DFT (r2SCAN) predicts that an O atom (bonded to 2 In and 1 Ga; 3.77 Å from the defect) at interstitial H (charge -1; as H on metal; nearest metals Zn at 1.8 Å, In at 2.0 Å, Zn at 2.1 Å, Ga at 3.1 Å and Ga at 3.4 Å) in a-InGaZnO4 (cooling rate 3 K/ps) (remark: such values missed their lab check; a learned potential made the glass; usually not the lowest form at this charge; includes a lasting rearrangement of the glass) has a ¹⁷O QCC (C_Q) of 5.36 MHz and an electric field gradient asymmetry parameter of 0.15.